DFT results

| Crystal | System | Theory | Remark | Result |
|---|---|---|---|---|
| amorphous SiO2 with 4.1 OH per nm² | reaction [C2H3O2]* + Ru(PhEt)(Et-chd) → [C2H3O2]Ru(PhEt)* + Et-chd (Ru(PhEt)(Et-chd) = (1-ethyl-1,4-cyclohexadiene)(ethylbenzene)ruthenium) at a full inhibitor layer of acetic acid (bound by AcOH + OH* → C2H3O2* + H2O; 3.4 per nm²), less one molecule per cell,, 1.45 nm² cell | rev-vdW-DF2//r2SCAN+rVV10 | not checked against measurements; one patch of a glass that a learned potential made; the slab has a lower form | energy of the separated products relative to the separated reactants 2.25 eV |
| otherwise hydrogen-covered GaN(0001) surface | reaction NH2* + H* → NH* + H2(g) (elimination from an adsorbed fragment; the group's H leaves with the other site's H) at two neighbouring top atoms (Ga-NH2 and Ga-H), H on three top atoms in four, 1.05 nm² cell | r2SCAN+rVV10 | not checked against measurements; the surface rearranged as it relaxed | reaction energy with products at infinite separation 1.46 eV; ΔE_r to the adsorbed product state, prior to desorption 1.24 eV; E_des of the gaseous product 0.22 eV |